DFT results

* MnFe7B4 (Cmm2), biaxial ε∥ = +2.4%, (001) plane: GGA-PBEsol total magnetic moment per atom 1.08 μB per atom
* Ni2Cl3Br (C2/m), (001) biaxial strain, ε∥ = +3%, ε⊥ = 0: LDA total magnetic moment per atom 0.67 μB per atom
* VSnS4 (Cmmm): r²SCAN total magnetic moment per atom 0.18 μB per atom
* Ca2Mn6As5 (I4/mmm): GGA-PBE total magnetic moment per atom 0.98 μB per atom
* Co3C (Pnma), ε = -3.6% along [100], all other strain components zero: GGA-PBEsol total magnetic moment per atom 0.66 μB per atom
* Mo4GaTe8 (F-43m): GGA-PBE total magnetic moment per atom 0.07 μB per atom
* inverse Heusler Ti2CoSi: r²SCAN total magnetic moment per atom 0.75 μB per atom
* Sr2RuNbO6 (P4/mmm): SCAN total magnetic moment per atom 0.12 μB per atom
* B1 CrN: GGA-PBE (remark: not the ground state) total magnetic moment per atom 1.30 μB per atom
* LaPrCl6 (P-6): r²SCAN total magnetic moment per atom 0.25 μB per atom
* NiZnTi2O6 (R3): r²SCAN0 total magnetic moment per atom 0.20 μB per atom
* FePdNi2 (R3m), [0001] axis strained uniaxially by -1%: r²SCAN total magnetic moment per atom 1.20 μB per atom
* Eu2Cu3Ga5 (P-4m2): PBE+U total magnetic moment per atom 0.00 μB per atom
* VWO5 (Pmn2_1): GGA-PBE total magnetic moment per atom 0.14 μB per atom
* MnTe (P63/mmc), +3.6% biaxial strain in the (0001) plane, other dimensions held: LDA total magnetic moment per atom 0.00 μB per atom
* MgCd3Mn4O8 (P3m1): GGA-PBEsol (remark: not the ground state) total magnetic moment per atom 1.23 μB per atom
* FeCo2NiB4 (Pm), (100) biaxial strain, ε∥ = -4.5%, ε⊥ = 0: revPBE total magnetic moment per atom 0.02 μB per atom
* cubic LaCoO3 (Pm-3m): r²SCAN (remark: doubtful) total magnetic moment per atom 0.32 μB per atom; vs measured: LaCoO3 (phase not stated): saturation moment per atom 0.12 μB (10 K, tensile-strained epitaxial film on LSAT(110), magnetization curve)
* Co2NiCu (R3m): AM05 total magnetic moment per atom 0.90 μB per atom
* BiTlCo2O6 (P4mm): r²SCAN total magnetic moment per atom 0.00 μB per atom
* Cr3S4, nanosheet: LDA total magnetic moment per atom 1.31 μB per atom
* NiAs-type CrSe, shear strain of +5.4% between the [1-100] and [0001] directions: HSE (remark: not the ground state) total magnetic moment per atom 2.00 μB per atom
* Fe2TaNbO8 (Imm2): SCAN (remark: not the ground state) total magnetic moment per atom 0.83 μB per atom
* MnCoSn (P6_3/mmc): SCAN total magnetic moment per atom 1.47 μB per atom; vs measured: saturation moment per atom 0.7 μB (Ni2In type)